Simulation summary

In the lab, HgS (phase not stated) shows a density of 8.1 g/cm³ (given as specific gravity). According to r²SCAN, rock salt HgS has a density of 9.190 g/cm3, an average nearest-neighbour interatomic distance of 2.760 Å, an a-axis lattice constant of 5.520 Å and a Hg-site bond length averaged over the 6 nearest neighbours of 2.760 Å.

Experimentally, AgSbSe2 (halite, Fm-3m) has a density of 6.6 g/cm³. At the rev-vdW-DF2 level, AgSbSe₂ in P4mm shows a density of 6.581 g/cm3, an average nearest-neighbour interatomic distance of 2.646 Å, an a-axis lattice constant of 4.043 Å, a unit cell dimension c of 5.984 Å and a mean radius of the first coordination shell around the selenium site of 2.761 Å.

According to r²SCAN, BaPtGe in P2₁3 (biaxial ε∥ = -3%, (001) plane) has a density of 8.783 g/cm3, an average nearest-neighbour interatomic distance of 2.681 Å, a shortest Ge nearest-neighbour distance of 2.426 Å, a first-shell Ge bond distance (max.) of 2.431 Å and an out-of-plane strain ε⊥ for the (001) orientation of 3.980 %.

According to GGA-PBEsol, PtSbSe in P3m1 has a density of 10.28 g/cm3, an average nearest-neighbour interatomic distance of 2.600 Å, an a-axis lattice constant of 3.880 Å, a unit cell dimension c of 4.904 Å and a shortest Pt nearest-neighbor distance of 2.584 Å.

At the r2SCAN+D3(BJ) level, Pd₃Ta₂S₈ in P3̄m1 shows a density of 4.995 g/cm3, an average nearest-neighbour interatomic distance of 2.287 Å, an a-axis lattice constant of 7.209 Å, a unit cell dimension c of 6.926 Å and a Ta-site bond length averaged over the 4 nearest neighbours of 2.274 Å.

At the GGA-PBEsol level, CoPd₄Zn in P4/mmm shows a density of 11.15 g/cm3, an average nearest-neighbour interatomic distance of 2.587 Å, an a-axis lattice constant of 2.756 Å, a unit cell dimension c of 10.79 Å and a Pd-site bond length averaged over the 12 nearest neighbours of 2.709 Å.

At the GGA-PBEsol level, Nb₃Co₄Ag in P3m1 shows a density of 9.244 g/cm3, an average nearest-neighbour interatomic distance of 2.534 Å, an a-axis lattice constant of 2.715 Å, a unit cell dimension c of 17.51 Å and a Nb-site bond length averaged over the 12 nearest neighbours of 2.788 Å.

According to rev-vdW-DF2, CrTe3 in P21/m has a density of 6.872 g/cm3, an average nearest-neighbour interatomic distance of 2.733 Å, an a-axis lattice constant of 6.161 Å, a b lattice parameter of 3.640 Å, a unit cell dimension c of 9.791 Å and a ∠(a, c) of the conventional cell of 106.9 °.